First-principles data

Within mBEEF, Pb substituting for Bi in LaNiBi (P63/mmc) (1 in 12) (remark: doubtful: it includes the strain energy of another functional's geometry) is found to have an energy of substitution of 0.62 eV.
Within DFT-HSE06, Sc substituting for Hf (6-fold site) in Hf5IrGa2 (Fmmm) (1 in 20) (remark: doubtful: it includes the strain energy of another functional's geometry) is found to have an energy of substitution of -0.08 eV.
Within DFT-r2SCAN, antimony-site tellurium (Te_{Sb}) (site 4 of 4) in Ga5Al2Sb7 (I-4m2) (substituted fraction x = 1/14) (remark: doubtful) is found to have an energy of substitution of 0.54 eV.
Within DFT-HSE06, Sr substituting for Ca (site 1 of 2) in Ca2RuAgO6 (R3) (1 in 14) is found to have an energy of substitution of 0.28 eV.
Zirconium-site yttrium (Y_{Zr}) in Pb2ZrTiO6 (Cm) (substituted fraction x = 1/4) was studied in DFT-HSE06 (remark: doubtful: it includes the strain energy of another functional's geometry), where its energy of substitution equals 3.20 eV.
Copper-site lithium (Li_{Cu}) in Sc3Cu (Pnma) (substituted fraction x = 1/8) was studied in DFT-HSE06, where its energy of substitution equals 1.23 eV.
Tantalum-site rhenium (Re_{Ta}) in Ta2GaC MAX phase (substituted fraction x = 1/16) was studied in optPBE-vdW, where its energy of substitution equals 1.72 eV.
Within DFT-HSE06, gallium-site vanadium in zinc-blende GaP (F-43m) (substituted fraction x = 1/27) (remark: doubtful: it includes the strain energy of another functional's geometry) is found to have an energy of substitution of 0.31 eV.
Within DFT-HSE06, germanium-site silicon (Si_{Ge}) (3-fold site) in La3Co2Ge4 (C2/m) (substituted fraction x = 1/12) (remark: doubtful: it includes the strain energy of another functional's geometry) is found to have an energy of substitution of -0.14 eV.
Scandium-site yttrium (Y_{Sc}) in LaLuSc2O6 (Imm2) (substituted fraction x = 1/6) was studied in r2SCAN+rVV10, where its energy of substitution equals 0.76 eV.
Within MACE-MPA-0 (machine-learned potential), oxygen-site phosphorus (P_{O}) (site 1 of 3) in η-UO3 (substituted fraction x = 1/24) is found to have an energy of substitution of 4.12 eV.
Within DFT-r2SCAN, nitrogen-site oxygen (O_{N}) (site 5 of 5) in Ga7AlN5P3 (P3m1) (substituted fraction x = 1/15) is found to have an energy of substitution of -1.24 eV.
Within DFT-r2SCAN, S substituting for Se in SrSeO3 (Pnma) (1 in 8) is found to have an energy of substitution of -1.52 eV.
Within DFT (LDA), aluminum-site germanium (Ge_{Al}) (site 2 of 3) in In3Al3P5Sb (P3m1) (substituted fraction x = 1/12) (remark: doubtful: it includes the strain energy of another functional's geometry) is found to have an energy of substitution of 1.60 eV.
Cobalt-site lithium (Li_{Co}) in L12 TaCo3 (Pm-3m) (substituted fraction x = 1/24) was studied in SOGGA11, where its energy of substitution equals 0.63 eV.
Tin-site gallium (Ga_{Sn}) in Ca2SnO4 (Pbam) (substituted fraction x = 1/8) was studied in r2SCAN+rVV10, where its energy of substitution equals 2.42 eV.
Within DFT-PBEsol, tin-site lead (Pb_{Sn}) in Zn2SnSe4 (I-4) (substituted fraction x = 1/5) is found to have an energy of substitution of 0.85 eV.
Within MACE-MPA-0 (machine-learned potential), scandium-site titanium (Ti_{Sc}) in ScCuZnAl (F-43m) (substituted fraction x = 1/8) is found to have an energy of substitution of 0.68 eV.
Within HSE06+D3(BJ), copper-site lead (Pb_{Cu}) in CuH6N2Br (C2/c) (substituted fraction x = 1/4) (remark: doubtful: it includes the strain energy of another functional's geometry) is found to have an energy of substitution of 0.92 eV.
Within DFT-r2SCAN, niobium-site tantalum (Ta_{Nb}) (12-fold site) in Nb5Se4 (I4/m) (substituted fraction x = 1/15) is found to have an energy of substitution of 0.27 eV.
Gallium-site germanium (Ge_{Ga}) in InGa2Al3P6 (P1) (substituted fraction x = 1/6) was studied in DFT-HSE06 (remark: doubtful: it includes the strain energy of another functional's geometry), where its energy of substitution equals 2.07 eV.
Copper-site magnesium (Mg_{Cu}) in Cu2CdGeTe4 (I-42m) (substituted fraction x = 1/8) was studied in DFT-r2SCAN, where its energy of substitution equals -0.99 eV.
Ca substituting for Y in AlB2-type YB2 (P6/mmm) (1 in 8) was studied in DFT-PBEsol, where its energy of substitution equals 1.67 eV.
Within PET-OMat-S (machine-learned potential), Sn substituting for Li in ferroelectric LiNbO3 (R3c) (1 in 8) is found to have an energy of substitution of 3.63 eV.
Within DFT-HSE06, germanium-site copper (Cu_{Ge}) in thortveitite-type Sc2Ge2O7 (substituted fraction x = 1/8) is found to have an energy of substitution of 7.04 eV.
Nitrogen-site phosphorus (P_{N}) (next to 1 Y and 5 Zr) in YZr2N3 (I4/mmm) (substituted fraction x = 1/15) was studied in DFT-r2SCAN, where its energy of substitution equals 2.39 eV.
Nitrogen-site oxygen (O_{N}) (site 4 of 6) in Hf3Ta2NbN6 (P3m1) (substituted fraction x = 1/24) was studied in optB86b-vdW (remark: doubtful: it includes the strain energy of another functional's geometry), where its energy of substitution equals -0.97 eV.
Rubidium-site cesium (Cs_{Rb}) (7-fold site) in Rb2LiAsO4 (P2_1) (substituted fraction x = 1/8) was studied in PET-OMat-S+D3(BJ) (machine-learned potential), where its energy of substitution equals 0.07 eV.
Al substituting for Zn (site 1 of 2) in Mg3CdZn2O6 (Pmm2) (1 in 8) was studied in MACE-MPA-0 (machine-learned potential), where its energy of substitution equals -3.31 eV.
Zn substituting for Tl (next to 3 F and 3 O) in Tl3TeO3F3 (R3) (1 in 9) was studied in DFT-r2SCAN, where its energy of substitution equals 0.29 eV.
Ti substituting for V (9-fold site) in V3Al (P4/mmm) (1 in 24) was studied in DFT-HSE06, where its energy of substitution equals -0.09 eV.
P substituting for N in Ba3NF3 (P21/m) (1 in 4) was studied in MS1 (remark: doubtful: it includes the strain energy of another functional's geometry), where its energy of substitution equals -0.77 eV.